compound, symmetry, method, remark, result
Cs₂TlCl₅, #107, DFT (PBEsol), -, directionally averaged hole effective mass (harmonic mean) 2.018 m_0; G_Hill 2.54 GPa; Young's modulus (Voigt–Reuss–Hill average) 7.04 GPa; elastic modulus C11 14.40 GPa; elastic modulus C12 7.30 GPa
NbS2F2, P-1, DFT-LDA, doubtful, directionally averaged hole effective mass (harmonic mean) 3.266 m_0
ScAg₂InO₄, #164, r2SCAN meta-GGA, doubtful, directionally averaged hole effective mass (harmonic mean) 0.778 m_0
Rb2SrZn2Se4, C2/m, DFT-LDA, -, directionally averaged hole effective mass (harmonic mean) 0.765 m_0
GaF3, R-3m, TASK, doubtful, directionally averaged hole effective mass (harmonic mean) 2.565 m_0
BaCa₃Pd₂O₆, #5, r2SCAN meta-GGA, -, directionally averaged hole effective mass (harmonic mean) 1.746 m_0
CaMgAgGaSe4, I-4, SOGGA, -, directionally averaged hole effective mass (harmonic mean) 1.934 m_0; G_Hill 7.94 GPa; Young's modulus (Voigt–Reuss–Hill average) 22.61 GPa; highest zone-center phonon frequency of the computed cell 287.5 cm-1; Poisson's ratio (Voigt–Reuss–Hill average) 0.423; aggregate compressional wave velocity VP 3.720 km/s
CuAlSeTe, #9, HSE12, -, directionally averaged hole effective mass (harmonic mean) 0.363 m_0
Y₂VAsO₈, #119, rSCAN, -, directionally averaged hole effective mass (harmonic mean) 3.877 m_0
CsMgBi, #129, r2SCAN meta-GGA, -, directionally averaged hole effective mass (harmonic mean) 0.447 m_0; G_Hill 10.92 GPa; Young's modulus (Voigt–Reuss–Hill average) 27.12 GPa; elastic modulus C11 43.45 GPa; elastic modulus C12 5.79 GPa
Li3Ba2NbN4, C2/c, MS0, -, directionally averaged hole effective mass (harmonic mean) 1.808 m_0
SnHgS₂, #164, GLLB-SC, -, directionally averaged hole effective mass (harmonic mean) 0.599 m_0